Calculated properties

r2SCAN+rVV10 gives Y8Si3AsTe3 [R-3m] a ħω_p (intraband, unscreened) of 2.19 eV, a minimum Drude plasma frequency over polarization directions of 1.86 eV, a lowest volume plasmon energy E_p of 15.08 eV, a solar absorptance α_s (opaque) of 62 %, a luminous transmittance of a 10 nm thick film of 43 % and a width of the photon-energy range with hyperbolic dispersion of 0.00 eV.

DFT (r2SCAN) predicts that Nb5RuIr4 [P4/mmm] has an average volume per atom of 15.8 Å^3/atom.

DFT (r2SCAN) gives LaYW2C3 [Cm] a mean La Bader volume of 20.1 Å3, a mean Y Bader volume of 14.8 Å3, a mean W Bader volume of 17.3 Å3 and a mean C Bader volume of 13.5 Å3.

DFT (r2SCAN) predicts that La13Gd3O24 [P1] has a La 5d orbital occupancy per atom of 1.2, a La 5d-band center vs. VBM (occupied states) of -1.66 eV, a La 4f orbital occupancy per atom of 0.2, a La 4f-band center vs. VBM (occupied states) of -0.80 eV, a Gd 5d orbital occupancy per atom of 1.2 and a Gd 5d-band center vs. VBM (occupied states) of -1.63 eV.